According to transition-state theory on optB88-vdW//r2SCAN+rVV10 (no better than guessing on published processes), the initial uptake of Hf(NO3)4 with no inhibitor on bare Cu(111) versus AlN(0001), with NH2 on three in four of the top Al atoms and NH3 on the rest (precursor at 10 Pa) (remark: r2SCAN+rVV10 missed its lab check on sticking probabilities; first steps on ideal surfaces, not a film's selectivity; this approach missed its lab check on selectivity; uptake on AlN may be too high; uptake on Cu(111) may be too high) has a log10[uptake rate on Cu(111) / uptake rate on AlN] at 150 °C of 17.3, a log10[uptake rate on Cu(111) / uptake rate on AlN] at 250 °C of 15.2 and a log10[uptake rate on Cu(111) / uptake rate on AlN] at 350 °C of 13.8.